Simulation summary

Tl2SeF (P4/nmm) by r2SCAN+rVV10 -> DOS at E_F with SOC 0.15 per eV per atom
SrPdSb2 (Cmcm) by r2SCAN+rVV10 -> V_zz at the Sr nucleus -0.92 ×10²¹ V/m², Sr-site field-gradient asymmetry parameter 0.29, magnitude of the Sr quadrupole coupling constant 6.79 MHz, highest nuclear quadrupole resonance frequency of strontium 1.12 MHz, V_zz at the Pd nucleus 2.93 ×10²¹ V/m², Pd-site field-gradient asymmetry parameter 0.22
lead orthosilicate (P-1) by DFT-r2SCAN -> 44 component of the elastic stiffness tensor in Voigt notation 11.2 GPa, 55 component of the elastic stiffness tensor in Voigt notation 10.5 GPa, 66 component of the elastic stiffness tensor in Voigt notation 29.3 GPa, 14 component of the elastic stiffness tensor in Voigt notation -0.7 GPa, 15 component of the elastic stiffness tensor in Voigt notation -0.5 GPa, 16 component of the elastic stiffness tensor in Voigt notation -9.5 GPa
C18H26N4O12Zn (P-1) by r2SCAN+rVV10 -> V_zz at the Zn nucleus 9.08 ×10²¹ V/m², Zn-site field-gradient asymmetry parameter 0.78, magnitude of the Zn quadrupole coupling constant 26.8 MHz, highest nuclear quadrupole resonance frequency of zinc 7.35 MHz
double perovskite La2MnO6Ti by DFT-HSE06 -> theoretical electronic band gap 3.2 eV
NbPdAu2 (P4/mmm) by DFT-r2SCAN -> reflection dip wavelength λ_dip 480 nm, minimum reflectance of the dip 54 %
Fe2Rh3V (Cmmm) by DFT-r2SCAN -> Fermi-level density of states 0.69 per eV per atom
C2SbSc4Te (P-6m2) by DFT-r2SCAN -> intensity reflection coefficient at 450 nm 37 %, intensity reflection coefficient at 550 nm 45 %, intensity reflection coefficient at 633 nm 41 %, intensity reflection coefficient at 650 nm 40 %